Relaxed structures from a DFT study of CF2 adsorbed on AlN(10-10), with one F on each top Al and one H on each top N

They can include metastable forms and reference structures, such as a clean host or a free molecule. Learned potentials proposed many of the starting structures, and made any amorphous part.

A slab (Al48CF14H12N48), relaxed in r2SCAN+rVV10 with the first 60 atoms held:
123
Lattice="10.556 0 0 -4.6852 8.7729 0 0 0 29" pbc="T T F"
F 1.662 0.183 5
F 4.399 1.645 5
F 7.137 3.107 5
F -0.681 4.57 5
F 2.057 6.031 5
F 4.794 7.494 5
H 8.136 1.237 5.637
H 0.318 2.699 5.636
H 3.056 4.161 5.636
H 5.794 5.623 5.637
H -2.025 7.085 5.637
H 0.713 8.548 5.637
Al 1.38 0.71 6.552
N 8.307 0.917 6.597
Al 4.118 2.172 6.552
N 0.489 2.379 6.597
Al 6.856 3.635 6.552
N 3.227 3.841 6.597
Al -0.963 5.097 6.552
N 5.964 5.304 6.597
Al 1.775 6.559 6.552
N -1.854 6.766 6.597
Al 4.513 8.021 6.552
N 0.884 8.228 6.597
Al 6.636 0.751 7.45
Al -1.182 2.213 7.45
Al 1.556 3.675 7.45
Al 4.294 5.137 7.45
Al -3.524 6.599 7.45
Al -0.787 8.061 7.45
N 3.015 0.944 7.467
N 5.753 2.406 7.467
N -2.066 3.868 7.467
N 0.672 5.33 7.467
N 3.41 6.792 7.467
N -4.408 8.254 7.467
Al 0 0 9.25
N 6.924 0.213 9.236
Al 2.738 1.462 9.25
N -0.894 1.675 9.236
Al 5.476 2.924 9.25
N 1.843 3.137 9.236
Al -2.342 4.386 9.25
N 4.581 4.599 9.236
Al 0.395 5.848 9.25
N -3.237 6.062 9.236
Al 3.133 7.311 9.25
N -0.499 7.524 9.236
Al 5.278 0.001 10.14
Al 8.015 1.463 10.14
Al 0.197 2.925 10.14
Al 2.935 4.387 10.14
Al 5.673 5.849 10.14
Al -2.146 7.311 10.14
N 1.646 0.213 10.15
N 4.383 1.675 10.15
N 7.121 3.137 10.151
N -0.697 4.6 10.151
N 2.041 6.062 10.15
N 4.779 7.524 10.15
Al 1.369 0.732 11.938
N 8.292 0.944 11.93
Al 4.107 2.195 11.939
N 0.474 2.406 11.93
Al 6.844 3.656 11.94
N 3.212 3.868 11.93
Al -0.974 5.118 11.94
N 5.95 5.33 11.929
Al 1.763 6.58 11.94
N -1.868 6.792 11.929
Al 4.501 8.042 11.939
N 0.869 8.255 11.93
Al 6.647 0.731 12.83
N 3.016 0.945 12.841
Al -1.171 2.192 12.83
N 5.752 2.406 12.843
Al 1.566 3.656 12.829
N -2.065 3.867 12.843
Al 4.303 5.119 12.829
N 0.671 5.33 12.844
Al -3.514 6.58 12.828
N 3.408 6.793 12.843
Al -0.777 8.042 12.829
N -4.408 8.255 12.836
Al -0.01 0.016 14.62
N 6.921 0.214 14.615
Al 2.728 1.485 14.625
N -0.894 1.673 14.614
Al 5.465 2.945 14.628
N 1.843 3.138 14.614
Al -2.353 4.405 14.627
N 4.581 4.599 14.613
Al 0.383 5.869 14.628
N -3.235 6.059 14.611
Al 3.12 7.332 14.629
N -0.501 7.523 14.613
N 1.663 0.189 15.463
Al 8.027 1.441 15.529
N 4.397 1.65 15.481
Al 0.208 2.902 15.527
N 7.136 3.111 15.48
Al 2.946 4.369 15.525
N -0.683 4.572 15.482
Al 5.684 5.834 15.523
N 2.053 6.035 15.481
Al -2.139 7.293 15.523
N 4.79 7.495 15.46
Al 0.601 8.753 15.526
H 1.462 0.475 16.427
H 4.224 1.97 16.441
H 6.965 3.429 16.441
H -0.854 4.891 16.442
H 1.884 6.356 16.441
H 4.699 7.818 16.432
F 8.291 0.945 17.096
F 0.475 2.392 17.09
F 3.223 3.844 17.081
F 5.958 5.31 17.082
F -1.867 6.777 17.084
F 0.875 8.229 17.082
C 6.08 8.263 18.359
F 1.185 0.013 19.036
F 5.228 7.842 19.238

A slab (Al48CF14H12N48), relaxed in r2SCAN+rVV10 with the first 60 atoms held:
123
Lattice="10.556 0 0 -4.6852 8.7729 0 0 0 29" pbc="T T F"
F 1.662 0.183 5
F 4.399 1.645 5
F 7.137 3.107 5
F -0.681 4.57 5
F 2.057 6.031 5
F 4.794 7.494 5
H 8.136 1.237 5.637
H 0.318 2.699 5.636
H 3.056 4.161 5.636
H 5.794 5.623 5.637
H -2.025 7.085 5.637
H 0.713 8.548 5.637
Al 1.38 0.71 6.552
N 8.307 0.917 6.597
Al 4.118 2.172 6.552
N 0.489 2.379 6.597
Al 6.856 3.635 6.552
N 3.227 3.841 6.597
Al -0.963 5.097 6.552
N 5.964 5.304 6.597
Al 1.775 6.559 6.552
N -1.854 6.766 6.597
Al 4.513 8.021 6.552
N 0.884 8.228 6.597
Al 6.636 0.751 7.45
Al -1.182 2.213 7.45
Al 1.556 3.675 7.45
Al 4.294 5.137 7.45
Al -3.524 6.599 7.45
Al -0.787 8.061 7.45
N 3.015 0.944 7.467
N 5.753 2.406 7.467
N -2.066 3.868 7.467
N 0.672 5.33 7.467
N 3.41 6.792 7.467
N -4.408 8.254 7.467
Al 0 0 9.25
N 6.924 0.213 9.236
Al 2.738 1.462 9.25
N -0.894 1.675 9.236
Al 5.476 2.924 9.25
N 1.843 3.137 9.236
Al -2.342 4.386 9.25
N 4.581 4.599 9.236
Al 0.395 5.848 9.25
N -3.237 6.062 9.236
Al 3.133 7.311 9.25
N -0.499 7.524 9.236
Al 5.278 0.001 10.14
Al 8.015 1.463 10.14
Al 0.197 2.925 10.14
Al 2.935 4.387 10.14
Al 5.673 5.849 10.14
Al -2.146 7.311 10.14
N 1.646 0.213 10.15
N 4.383 1.675 10.15
N 7.121 3.137 10.151
N -0.697 4.6 10.151
N 2.041 6.062 10.15
N 4.779 7.524 10.15
Al 1.37 0.732 11.939
N 8.292 0.944 11.93
Al 4.107 2.195 11.939
N 0.475 2.406 11.93
Al 6.844 3.656 11.941
N 3.212 3.869 11.93
Al -0.974 5.118 11.941
N 5.95 5.33 11.93
Al 1.763 6.58 11.94
N -1.868 6.792 11.93
Al 4.501 8.042 11.939
N 0.869 8.255 11.93
Al 6.647 0.731 12.83
N 3.016 0.946 12.842
Al -1.171 2.192 12.83
N 5.753 2.406 12.844
Al 1.566 3.656 12.83
N -2.065 3.867 12.844
Al 4.304 5.118 12.83
N 0.672 5.33 12.844
Al -3.514 6.58 12.828
N 3.408 6.792 12.842
Al -0.776 8.043 12.829
N -4.408 8.255 12.836
Al -0.009 0.017 14.621
N 6.922 0.214 14.614
Al 2.728 1.485 14.627
N -0.894 1.673 14.615
Al 5.466 2.945 14.628
N 1.843 3.139 14.614
Al -2.353 4.405 14.628
N 4.582 4.599 14.613
Al 0.384 5.868 14.628
N -3.235 6.059 14.612
Al 3.12 7.331 14.628
N -0.5 7.523 14.613
N 1.663 0.189 15.461
Al 8.027 1.441 15.528
N 4.398 1.651 15.482
Al 0.209 2.903 15.528
N 7.136 3.111 15.481
Al 2.947 4.369 15.526
N -0.683 4.572 15.482
Al 5.684 5.834 15.524
N 2.053 6.036 15.482
Al -2.139 7.294 15.524
N 4.789 7.495 15.461
Al 0.601 8.754 15.527
H 1.456 0.463 16.428
H 4.225 1.97 16.442
H 6.965 3.429 16.442
H -0.853 4.891 16.442
H 1.884 6.357 16.442
H 4.684 7.82 16.43
F 8.295 0.94 17.094
F 0.477 2.399 17.093
F 3.225 3.845 17.082
F 5.957 5.314 17.084
F -1.862 6.779 17.084
F 0.88 8.231 17.082
C 6.111 8.313 18.364
F 1.165 0.046 19.117
F 5.196 7.879 19.172

A slab (Al48CF14H12N48), relaxed in r2SCAN+rVV10 with the first 60 atoms held:
123
Lattice="10.556 0 0 -4.6852 8.7729 0 0 0 29" pbc="T T F"
F 1.662 0.183 5
F 4.399 1.645 5
F 7.137 3.107 5
F -0.681 4.57 5
F 2.057 6.031 5
F 4.794 7.494 5
H 8.136 1.237 5.637
H 0.318 2.699 5.636
H 3.056 4.161 5.636
H 5.794 5.623 5.637
H -2.025 7.085 5.637
H 0.713 8.548 5.637
Al 1.38 0.71 6.552
N 8.307 0.917 6.597
Al 4.118 2.172 6.552
N 0.489 2.379 6.597
Al 6.856 3.635 6.552
N 3.227 3.841 6.597
Al -0.963 5.097 6.552
N 5.964 5.304 6.597
Al 1.775 6.559 6.552
N -1.854 6.766 6.597
Al 4.513 8.021 6.552
N 0.884 8.228 6.597
Al 6.636 0.751 7.45
Al -1.182 2.213 7.45
Al 1.556 3.675 7.45
Al 4.294 5.137 7.45
Al -3.524 6.599 7.45
Al -0.787 8.061 7.45
N 3.015 0.944 7.467
N 5.753 2.406 7.467
N -2.066 3.868 7.467
N 0.672 5.33 7.467
N 3.41 6.792 7.467
N -4.408 8.254 7.467
Al 0 0 9.25
N 6.924 0.213 9.236
Al 2.738 1.462 9.25
N -0.894 1.675 9.236
Al 5.476 2.924 9.25
N 1.843 3.137 9.236
Al -2.342 4.386 9.25
N 4.581 4.599 9.236
Al 0.395 5.848 9.25
N -3.237 6.062 9.236
Al 3.133 7.311 9.25
N -0.499 7.524 9.236
Al 5.278 0.001 10.14
Al 8.015 1.463 10.14
Al 0.197 2.925 10.14
Al 2.935 4.387 10.14
Al 5.673 5.849 10.14
Al -2.146 7.311 10.14
N 1.646 0.213 10.15
N 4.383 1.675 10.15
N 7.121 3.137 10.151
N -0.697 4.6 10.151
N 2.041 6.062 10.15
N 4.779 7.524 10.15
Al 1.369 0.732 11.94
N 8.293 0.944 11.93
Al 4.106 2.193 11.939
N 0.474 2.406 11.93
Al 6.844 3.656 11.94
N 3.211 3.867 11.929
Al -0.973 5.119 11.94
N 5.95 5.33 11.929
Al 1.764 6.581 11.94
N -1.867 6.793 11.929
Al 4.502 8.042 11.94
N 0.87 8.255 11.93
Al 6.648 0.729 12.831
N 3.015 0.944 12.845
Al -1.17 2.191 12.83
N 5.752 2.403 12.84
Al 1.566 3.655 12.83
N -2.063 3.867 12.84
Al 4.302 5.119 12.827
N 0.672 5.33 12.845
Al -3.514 6.583 12.826
N 3.408 6.794 12.843
Al -0.776 8.042 12.83
N -4.408 8.257 12.841
Al 10.542 0.012 14.631
N 6.928 0.213 14.618
Al 2.726 1.481 14.63
N 9.659 1.671 14.618
Al 5.46 2.945 14.621
N 1.841 3.136 14.615
Al -2.351 4.411 14.621
N 4.576 4.596 14.607
Al 0.386 5.869 14.63
N -3.231 6.064 14.607
Al 3.131 7.33 14.634
N -0.497 7.525 14.615
N 1.658 0.187 15.482
Al 8.019 1.457 15.52
N 4.398 1.648 15.482
Al 0.206 2.902 15.529
N 7.129 3.122 15.461
Al 2.946 4.367 15.525
N -0.683 4.572 15.482
Al 5.685 5.827 15.512
N 2.055 6.036 15.483
Al -2.135 7.292 15.525
N 4.797 7.49 15.47
Al 0.606 8.753 15.529
H 1.485 0.503 16.443
H 4.229 1.973 16.441
H 6.963 3.434 16.424
H -0.858 4.893 16.441
H 1.888 6.355 16.444
H 4.69 7.726 16.484
F 8.224 1.074 17.131
F 0.475 2.371 17.084
F 3.221 3.843 17.081
F 5.973 5.285 17.061
F -1.855 6.772 17.081
F 0.898 8.233 17.084
C 4.635 8.066 18.46
F 10.089 0.098 19.122
F 3.598 7.861 19.209
